Computed values

According to r2SCAN+rVV10, the 180° domain wall on (100) in polar orthorhombic (Pca21) Hf0.5Zr0.5O2 (with the tetragonal pattern kept and the polar layers shifted by half a cell, cations ordered in planes that alternate along c, at -1% biaxial strain across the polar axis) has a ⟨d(Hf)⟩ in the domain interior of 2.135 Å, a ⟨d(Zr)⟩ in the domain interior of 2.150 Å, a mean bond length of Hf at the wall of 2.143 Å, a mean bond length of Zr at the wall of 2.159 Å, a mean bond length of Hf at the moving wall's transition state of 2.157 Å and a mean bond length of Zr at the moving wall's transition state of 2.154 Å.
At the r2SCAN+rVV10 level, the (010) 180° DW in polar Pca21-phase HfO$_2$ (with the tetragonal pattern reversed and the polar layers in register, which is locally Pbca, strained across the polar axis by +3% along a and 0% along b) shows a ⟨d(Hf)⟩ in the domain interior of 2.160 Å, a mean bond length of Hf at the wall of 2.157 Å and a mean bond length of Hf at the moving wall's transition state of 2.148 Å.